DFT results

Calculations on a gain peak (mostly the antisymmetric C-H stretch of CH3 bonded to O) in the infrared difference spectrum (after less before, reacting groups only, field normal to the surface, 20 cm-1 line width) of the step N-H* + SiPh(OMe)3 → N-SiPh(OMe)2* + MeOH on β-Si₃N₄(0001) with 6.0 NH₂/nm² and 6.0 NH/nm² (in-plane cell area of 1.5 nm²) with r2SCAN+rVV10 (remark: such values missed their lab check in r2SCAN+rVV10; the product may have lower forms) yield a harmonic vibrational wavenumber ν̃ of 3081 cm⁻¹.

Calculations on F at the (20-21)[1-210] symmetric tilt grain boundary in hcp Ru (1.39 solute atoms per nm²) with DFT (PBEsol) (remark: the same calculation in r2SCAN missed its lab check) yield a minimum segregation energy over all sites, relative to the most stable bulk Ru site (negative if bound) of -1.67 eV.

With HSE06 hybrid DFT, we obtain for S on O's site next to Y on Hf's site in monoclinic HfO2 (P21/c) (charge 0, spin 1/2, on the O site with 3 Hf at a mean 2.08 Å, about C1 symmetry, nucleus: Hf with 6 O at 2.05 to 2.24 Å and 1 S at 2.44 Å, 2.44 Å from the atom with the most spin) (remark: this charge is never the stable one; the isotropic part lacks core polarization) a ¹⁷⁷Hf principal hyperfine coupling constant (smallest in magnitude) of 3.65 MHz, a ¹⁷⁷Hf principal hyperfine coupling constant (middle by magnitude) of 4.37 MHz and a ¹⁷⁷Hf principal hyperfine coupling constant (largest in magnitude) of 12.6 MHz.

Calculations on Ni on the Ti site in anatase TiO₂ (I4₁/amd) (total magnetic moment 1 μB for q = -1 and 2 μB for q = -2) with HSE06 hybrid DFT (remark: a lower electronic state was found; such barriers missed their lab check, and real ones can be far lower) yield a classical electron capture barrier at charge -1 from the configuration coordinate diagram of 0.20 eV and a Marcus electron-capture barrier, q = -1 of 0.16 eV.

With HSE06 hybrid DFT, we obtain for Ag on the Al site in Al₇BN₈ (Cm) (ordered alloy, Wyckoff position 4b, coordinated by 4 N at an average distance of 1.90 Å) (remark: less sure for a partly filled d or f shell; the host's gap may be too narrow) a (0/2+) transition level above the valence band of 1.24 eV, a (0/2+) transition level below the conduction band of 3.81 eV, an acceptor ionization energy (-/0) of 1.69 eV, a (-/0) acceptor level below the conduction band of 3.36 eV, a (2-/-) double acceptor level above the valence band of 2.20 eV and a (2-/-) double acceptor level below the conduction band of 2.84 eV.

With HSE06 ΔSCF on HSE06+D3(BJ) geometries, we obtain for a Mo atom (bonded to 5 S at 2.35 to 2.39 Å; 2.4 Å from the defect's centre; 3.0 Å into the monolayer MoS2 from the other interface) at an S vacancy (charge -1; spin moment 1 μB; 1.5 Å into the monolayer MoS2 from the interface) in a stack of amorphous SiO2 on monolayer MoS2 (remark: atoms' shifts narrowly missed their lab check; one small model of the interface; the mean of any spin-split line; includes a wider rearrangement of the stack; atoms move off their sites) a chemical shift of the Mo 3d line relative to its mean in defect-free monolayer MoS₂ of -0.81 eV.

With ωB97X-D3(BJ), we obtain for the reactant complex of the gas-phase ligand exchange NbCp(CO)4 + AlCl3 → NbCl(CO)4 + AlCpCl2 (in the singlet electronic state) an aluminum–carbon distance for the bond that the reaction forms of 4.23 Å and a Mayer bond order of the new Al–C bond made by the reaction of 0.00.

Calculations on the complex formed by a Si-on-C antisite and a Si-on-C antisite in 4H-SiC (P6₃mc) (4H polytype, charge +1, spin 1/2, on the hexagonal site of C and the hexagonal site of C, about Cs symmetry, nucleus: Si with 3 C at 1.86 to 1.87 Å and 1 Si at 2.22 Å, 2.22 Å from the atom with the most spin, mean of 2 alike) with HSE06 hybrid DFT (remark: the isotropic part lacks core polarization) yield an A_iso(²⁹Si) of -48.7 MHz and a b(²⁹Si) (A∥ = a + 2b) of -16.0 MHz.

With r2SCAN molecular dynamics, we obtain for the recoil ejection of Br from the surface of Br/Si(100) at a coverage of 3.4 nm⁻² (substrate initially bare with p(2×2) buckled dimers) (Br recoil perpendicular to and away from the surface, outermost site, 1 Br–Si surface bond, cell area 1.18 nm², 0 K) (remark: this method missed its lab check on differences between elements' cohesive energies; from the kinematics of one elastic head-on hit from behind, so not a sputtering threshold) a minimum incident He ion energy to reach the recoil threshold of 26.1 eV, a minimum incident Ne ion energy to reach the recoil threshold of 7.36 eV, a minimum incident Ar ion energy to reach the recoil threshold of 5.34 eV, a minimum incident Kr ion energy to reach the recoil threshold of 4.74 eV, a minimum incident Xe ion energy to reach the recoil threshold of 5.04 eV and a critical electron-beam energy for recoil ejection of 151 keV.

Calculations on Ni diffusion along the Σ3 (112)[1-10] symmetric tilt grain boundary in fcc Al with DFT (PBEsol) (remark: the same calculation in r2SCAN missed its lab check; may depend on the cell's width) yield a migration energy of the Ni interstitial or interstitialcy along [111̄] of 1.43 eV.

Calculations on one He atom in amorphous Sc2O3 (at one cell's lowest site, centred 2.19 Å from the nearest atom of the undisturbed glass, closest contact He to O 2.31 Å) with PBE0-D3(BJ) on r2SCAN+rVV10 geometries (remark: not checked against measurements; a learned potential made the glass) yield an insertion energy (from the gas phase, negative when bound) of 0.61 eV.

Calculations on Se on N's site at the threading screw (c-type) dislocation in AlN (P63mc) (Burgers vector [0001], line along [0001], lowest core structure found, one defect per 10.0 Å of line) with HSE06 on r2SCAN geometries (remark: not checked against measurements) yield a most stable charge state at the dislocation core with the Fermi level at mid-gap of 1 e, a most stable charge state in the bulk with the Fermi level at mid-gap of 1 e, a Fermi level above the bulk VBM at which the defect at the core changes between charge states +1 and 0 of 3.91 eV and a bulk defect level (+1/0) above Ev of 5.23 eV.

Calculations on an N vacancy (charge +3; 3.7 Å into the amorphous Si3N4 from the interface at the N face (000-1) of Al0.25Ga0.75N; nearest its centre are Si at 2.7 Å, N at 2.7 Å and N at 2.8 Å) in a stack of Al₀.₂₅Ga₀.₇₅N/Si₃N₄ heterostructure formed on the polar surfaces of Al₀.₂₅Ga₀.₇₅N with PBEsol on HSE06 geometries (remark: atoms' shifts narrowly missed their lab check; one small model of the interface; includes a wider rearrangement of the stack; atoms move off their sites; a bond of the stack has broken) yield an initial-state Si 2p binding energy shift due to the defect, for a single atom 2.7 Å from the defect centre of 0.21 eV, an initial-state N 1s binding energy shift due to the defect, for a single atom 2.7 Å from the defect centre of 1.91 eV, a defect-induced chemical shift of the nitrogen 1s binding energy (initial state, one atom, lower-valued of 2 environments at 2.8 Å from the defect centre) of 0.86 eV, an initial-state contribution to the defect-induced N 1s binding-energy shift ΔEB of an individual atom 2.8 Å from the defect center (algebraically higher of 2 distinct shifts at that distance) of 1.05 eV, a defect-induced chemical shift of the nitrogen 1s binding energy (initial state, one atom, lower-valued of 2 environments at 3.0 Å from the defect centre) of 0.76 eV and an initial-state contribution to the defect-induced N 1s binding-energy shift ΔEB of an individual atom 3.0 Å from the defect center (algebraically higher of 2 distinct shifts at that distance) of 1.81 eV.

Calculations on Ti(HCl)Cp(NH)Cl2 adsorbed on N/Ti-terminated TiN(100) with rev-vdW-DF2 (remark: a bond is so stretched that an adsorbate may be little more than its pieces; some starts fell apart, so it may be short-lived) yield a d_Ti–C of the adsorbed species of 2.54 Å, a d_Ti–H of the adsorbed species of 2.04 Å, a d_Cl–H of the adsorbed species of 1.31 Å, a r_max(Ti–Cl), adsorbate-internal bonds of 2.51 Å and a d_Ti–N of the adsorbed species of 1.84 Å.

Calculations on an O atom (bonded to 1 In and 2 Ga at 1.89 to 2.10 Å) in amorphous mixed oxide of indium, gallium and zinc in the atomic proportions 1:4:1 (pristine structure from quench run 4) with r2SCAN with semicore states (remark: such values missed their lab check; a learned potential made the glass) yield a ¹⁷O quadrupolar coupling constant C_Q of 4.32 MHz.

With PBEsol on r2SCAN geometries, we obtain for Mg on V's site in V2N (P-31m) (rich limits set by the pure elements or spontaneous vacancies, ignoring other compounds) (remark: not checked against measurements) a heat of solution of bulk magnesium at the V-rich limit of 1.78 eV and a heat of solution of bulk magnesium at the N-rich limit of 0.09 eV.

Calculations on adsorption of PH₃ on GaAs(100)-(2×2) with As–As dimers, each bonded to one H (undissociated, 0.78 molecules/nm²) with HSE06-D3//r2SCAN+rVV10 (remark: not checked against measurements) yield a binding energy to the surface (negative if bound) of -0.43 eV.

With r2SCAN+rVV10//rev-vdW-DF2, we obtain for the loss of one H atom from adsorbed CH₂OH to the Hf/N-terminated HfN(100) surface, leaving CHOH* and H* (remark: the same calculation in rev-vdW-DF2 missed its lab check) an activation energy (Ea) relative to the adsorbed reactant state of 1.67 eV.

Calculations on an O atom (neighbours In at 2.05 Å (which has 4 O), In at 2.09 Å (5 O), In at 2.10 Å (6 O); 2.91 Å from the defect) at an O vacancy (charge 0; the missing O was bonded to 4 In; nearest metals In at 1.9 Å, In at 2.1 Å, In at 2.3 Å, In at 2.8 Å and In at 3.9 Å) in amorphous In2O3 (1 eV broadening, energy scale calibrated to ZnO's measured peak) with r2SCAN with half a core hole (remark: such values missed their lab check; a learned potential made the glass; the structure isn't a minimum in HSE06; it may ionize in a larger cell) yield an onset energy of the oxygen K-edge NEXAFS spectrum at the 0.25 Mb level of 530.74 eV, a centroid energy of the O K-edge absorption spectrum between 528 and 548 eV of 538.46 eV, an O K-edge XAS peak position (1st of 2 peaks) of 533.9 eV and an O K-edge photoabsorption peak location (no. 2 of 2) of 539.6 eV.

Calculations on a free-standing (101) film of 6 cation layers cut from anatase (I41/amd) TiO2 (2×1 cell, bare, doped with 2 Al for Ti and 1 O vacancy per 39 Å² cell, dopants in the second cation layer) with one-shot HSE06 on r2SCAN+rVV10 orbitals and geometries (remark: the same calculation in r2SCAN+rVV10 missed its lab check) yield an Al segregation energy with respect to the middle of the slab (negative values favor segregation) of -0.059 eV per Al.

Calculations on the etch step *Ta + *OH + HBr(g) → *Ta-Br + H2O(g) (HBr turning OH into H2O) on amorphous Ta₂O₅ with a surface OH density of 4.7 nm⁻² (initial Ta coordination: O at 1.86, O at 1.90, O at 1.93, O at 1.97, O at 2.16, O at 2.17 Å, lateral cell area 1.27 nm²) with r2SCAN+rVV10 (remark: one patch of a glass that a learned potential made; the saddle covers only a later part of the step; the surface is metastable, as it has a lower form) yield a μ⊥(TS) − μ⊥(initial surface) per cell, positive toward the vacuum of -0.58 e Å.

Calculations on Hg on the Sn site in rutile SnO₂ (P4₂/mnm) (charge 0, spin 1, about D2h symmetry, nucleus: Hg with 6 O at 2.13 to 2.17 Å, part of the defect and with the most spin) with DD-PBE0 on HSE06 geometries yield a net spin within the atom's Voronoi cell of 0.443 electrons.

Calculations on the ligand transfer F* + TiCl4 → Cl* + TiFCl3, which hands Cl to a top Al atom (originally bonded to 3 O and 3 F; already with 2 Cl in place of as many F) on fluorinated (0001)-oriented alpha-phase Al₂O₃, fluorine areal density 15.3×10¹⁴ cm⁻² (surface area of 1.37 nm² per cell) with ωB97M-V//r2SCAN+rVV10 (remark: not checked against measurements; a surface atom is also pulled from its site) yield an energy of reaction from the isolated reactants to the adsorbed products, without desorption of 0.98 eV.

Calculations on an ordered monolayer of the carboxylic acid C11H5F17O2 (R-COOH → RCOO* + ½ H2, R = 1H,1H,2H,2H-perfluorodecyl) on pristine (111) facet of Pt (molecules packed at 3 per nm², 1 to a cell) with optB88-vdW on rev-vdW-DF2 geometries (remark: this kind of calculation missed its lab check; such changes were mostly too negative; noisy by about 0.05 eV) yield a work-function modification Δϕ due to the coating of -0.01 eV.